compound; space group; system; theory; volume [Å³ per atom]
In4Al2As3Sb3; P3m1, No. 156; uniaxial strain ε = +1.6% along [11-20]; PET-OMat-S (machine-learned potential); 31.1